Simulation summary

crystal & symmetry & case & functional & total spin moment m$_{s}$ of the cell [μB] & largest on-site spin moment [μB] \\
\hline
Mg$_{2}$GeO$_{4}$ & P-3m1, trigonal & P$_{\mathrm{O}}$ (site 1 of 2), 1 in 16 & PBE+D3(BJ) & 1 & 0.255 \\